{"formula": "Pt₃Ta₅", "sg": "Cmmm, No. 65", "xc": "PET-MAD-S 1.6 (machine-learned potential)", "shear modulus (Hill average) [GPa]": 48.38, "Young's modulus (Hill average) [GPa]": 134.6, "Poisson's ratio (Hill average)": 0.391, "longitudinal speed of sound in a polycrystal [km/s]": 3.824, "transverse speed of sound in a polycrystal [km/s]": 1.618, "elastic Debye temperature [K]": 212.9}
{"formula": "Mo₃NbTa₂C₃", "sg": "P3m1, No. 156", "xc": "PET-OMat-S (machine-learned potential)", "shear modulus (Hill average) [GPa]": 112.1, "Young's modulus (Hill average) [GPa]": 291.6, "elastic constant C11 [GPa]": 424.6, "elastic constant C12 [GPa]": 132.1, "elastic constant C13 [GPa]": 165.1, "elastic constant C33 [GPa]": 417.6}
{"formula": "PbCo₂Mn", "sg": "Fm3̄m, No. 225", "xc": "HSE06 hybrid DFT", "remark": "doubtful", "shear modulus (Hill average) [GPa]": 40.33, "Young's modulus (Hill average) [GPa]": 99.97, "elastic constant C11 [GPa]": 94.37, "elastic constant C12 [GPa]": 48.76, "elastic constant C44 [GPa]": 59.05, "Poisson's ratio (Hill average)": 0.239}
{"formula": "Al₃TaTi₂", "sg": "P3̄m1, No. 164", "xc": "PET-OMAD-S (machine-learned potential)", "shear modulus (Hill average) [GPa]": 59.20, "Young's modulus (Hill average) [GPa]": 152.6, "elastic constant C11 [GPa]": 207.8, "elastic constant C12 [GPa]": 114.0, "elastic constant C13 [GPa]": 33.50, "elastic constant C33 [GPa]": 305.3}
{"formula": "TlKRb₂Cl₄", "sg": "P2/m, No. 10", "xc": "PET-OMat-S (machine-learned potential)", "shear modulus (Hill average) [GPa]": 7.89, "Young's modulus (Hill average) [GPa]": 20.21, "Poisson's ratio (Hill average)": 0.280, "longitudinal speed of sound in a polycrystal [km/s]": 2.821, "transverse speed of sound in a polycrystal [km/s]": 1.560, "elastic Debye temperature [K]": 157.3}
{"formula": "Mo₃TiN₄", "sg": "P3̄m1, No. 164", "xc": "HSE06 hybrid DFT", "shear modulus (Hill average) [GPa]": 229.7, "Young's modulus (Hill average) [GPa]": 571.4, "elastic constant C11 [GPa]": 633.3, "elastic constant C12 [GPa]": 239.7, "elastic constant C13 [GPa]": 202.4, "elastic constant C33 [GPa]": 802.3}
{"formula": "Ga₂GeS", "sg": "I4̄2d, No. 122", "xc": "MACE-MPA-0 (machine-learned potential)", "shear modulus (Hill average) [GPa]": 22.88, "Young's modulus (Hill average) [GPa]": 60.59, "elastic constant C11 [GPa]": 87.03, "elastic constant C12 [GPa]": 48.59, "elastic constant C13 [GPa]": 45.32, "elastic constant C33 [GPa]": 69.03}
{"formula": "HgLiKS₂", "sg": "I4̄m2, No. 119", "xc": "PET-MAD-S 1.6 (machine-learned potential)", "shear modulus (Hill average) [GPa]": 9.49, "Young's modulus (Hill average) [GPa]": 25.46, "elastic constant C11 [GPa]": 63.88, "elastic constant C12 [GPa]": 6.85, "elastic constant C13 [GPa]": 13.18, "elastic constant C33 [GPa]": 47.53}
{"formula": "BiMgCsBr₆", "sg": "P312, No. 149", "xc": "SOGGA", "shear modulus (Hill average) [GPa]": 4.61, "Young's modulus (Hill average) [GPa]": 12.35, "elastic constant C11 [GPa]": 23.28, "elastic constant C12 [GPa]": 12.51, "elastic constant C13 [GPa]": 9.43}
{"formula": "Au₅W", "sg": "R32, No. 155", "xc": "DFT (PBEsol)", "shear modulus (Hill average) [GPa]": 37.82, "Young's modulus (Hill average) [GPa]": 106.8, "elastic constant C11 [GPa]": 311.2, "elastic constant C12 [GPa]": 178.3, "elastic constant C13 [GPa]": 152.5, "elastic constant C33 [GPa]": 251.7}
{"formula": "Cu₂TlCsBr₃Cl", "sg": "P1, No. 1", "xc": "PET-OMAD-S (machine-learned potential)", "shear modulus (Hill average) [GPa]": 3.83, "Young's modulus (Hill average) [GPa]": 10.15, "highest zone-centre vibration of the computed cell [cm⁻¹]": 361.9, "energy of mixing from CsTlCu2Cl4 and CsTlCu2Br4 in the I222 structure [meV/atom]": -2.33, "Poisson's ratio (Hill average)": 0.326, "longitudinal speed of sound in a polycrystal [km/s]": 1.774}
{"formula": "Rb2CdF2Br2", "sg": "I4/mmm", "xc": "BEEF-vdW", "shear modulus (Hill average) [GPa]": 9.89, "Young's modulus (Hill average) [GPa]": 25.46, "elastic constant C11 [GPa]": 39.65, "elastic constant C12 [GPa]": 21.81, "elastic constant C13 [GPa]": 7.86}
{"formula": "FeRuB2", "sg": "Imm2", "xc": "MACE-MPA-0 (machine-learned potential)", "shear modulus (Hill average) [GPa]": 93.11, "Young's modulus (Hill average) [GPa]": 241.3, "Poisson's ratio (Hill average)": 0.296, "longitudinal speed of sound in a polycrystal [km/s]": 6.458, "transverse speed of sound in a polycrystal [km/s]": 3.476, "elastic Debye temperature [K]": 543.3}
{"formula": "PbPdTi₆", "sg": "Pm3̄, No. 200", "xc": "PET-OMAD-S (machine-learned potential)", "shear modulus (Hill average) [GPa]": 52.07, "Young's modulus (Hill average) [GPa]": 136.8, "elastic constant C11 [GPa]": 206.1, "elastic constant C12 [GPa]": 80.27, "elastic constant C44 [GPa]": 45.89, "Poisson's ratio (Hill average)": 0.313}
{"formula": "ZnAsSe₂S", "sg": "P1̄, No. 2", "xc": "MACE-MPA-0+D3(BJ) (machine-learned potential)", "shear modulus (Hill average) [GPa]": 16.38, "Young's modulus (Hill average) [GPa]": 42.83, "Poisson's ratio (Hill average)": 0.307}
{"formula": "AlIn₄N₅", "sg": "I4̄m2, No. 119", "xc": "MACE-MPA-0+D3(BJ) (machine-learned potential)", "shear modulus (Hill average) [GPa]": 52.94, "Young's modulus (Hill average) [GPa]": 140.4, "elastic constant C11 [GPa]": 222.5, "elastic constant C12 [GPa]": 61.79, "elastic constant C13 [GPa]": 116.8, "elastic constant C33 [GPa]": 175.3}